{"formula": "BeHg3Te2S2", "sg": "Amm2", "xc": "r²SCAN+D3(BJ)", "remark": "doubtful: the gap is so narrow that the bands may be crossed or inverted", "calculated E_gap [eV]": 0.06}
{"formula": "(100) strontium tellurate surface", "sg": "Pbcn", "case": "8.4 Å film", "xc": "HSE06 hybrid DFT", "calculated E_gap [eV]": 3.23}
{"formula": "Nb2TaV2Al", "sg": "C2/m", "xc": "DFT (PBEsol)", "calculated E_gap [eV]": 0.00}
{"formula": "(100) Cu2GeSSe2 surface", "sg": "Cmc2_1", "case": "5.8 Å film", "xc": "vdW-DF2", "calculated E_gap [eV]": 0.86}